InGa$_{4}$Bi (No. 191) by DFT-r2SCAN => volume 23.1 Å³ per atom
Sr$_{2}$Pt$_{4}$Zn$_{3}$In (No. 115) by DFT-r2SCAN => plasma frequency 4.24 eV, rms Fermi velocity 6.57 ×10⁵ m/s, resistivity times mean free path 19.0 ×10⁻¹⁶ Ω m², lowest plasma frequency 3.56 eV, highest plasma frequency 4.54 eV, resistivity times mean free path along best axis 16.6 ×10⁻¹⁶ Ω m²
C6H20N2S6 (P2/c) by r²SCAN+rVV10 => field gradient Vzz (N) -3.10 ×10²¹ V/m², field gradient's asymmetry (N) 0.02, quadrupole coupling size (N) 1.53 MHz, highest NQR line (N) 1.16 MHz
Ag2GaSe3 (Cc) by r²SCAN+rVV10 => elastic constant (C46) -2.6 GPa
Y$_{12}$Fe$_{5}$C$_{15}$ (No. 189) by DFT-r2SCAN => net magnetic moment 0.00 μB per atom
Zr$_{5}$InBi$_{3}$ (No. 193) by DFT-r2SCAN => field gradient Vzz (In) 7.01 ×10²¹ V/m², field gradient's asymmetry (In) 0.00, quadrupole coupling size (In) 131 MHz, highest NQR line (In) 21.8 MHz, field gradient Vzz (Bi) -5.13 ×10²¹ V/m², field gradient's asymmetry (Bi) 0.34
Y$_{4}$AsSe$_{3}$ (No. 65) by DFT-r2SCAN => reflectance (450 nm) 14 %, reflectance (550 nm) 10 %, reflectance (633 nm) 52 %, reflectance (650 nm) 59 %
Th3P4-type U$_{3}$Sb$_{4}$ by r²SCAN+rVV10 => sizes of spin moments (with spin-orbit coupling, U) 2.20 μB, net spin moment (with spin-orbit coupling) 2.23 μB per formula unit